First-principles data

| Compound | Symmetry | Case | Functional | Remark | Result |
|---|---|---|---|---|---|
| FeSiO3 | C2/c | (001) surface, 5.0 Å film | PBE0 | - | E_vac − E_CBM 3.93 eV |
| Pt2SSe3 | Cm | (010) surface, 5.6 Å film | PBEsol | doubtful | density of states N(E) averaged over approximately EF ± 0.2 eV 0.393 states/eV per atom |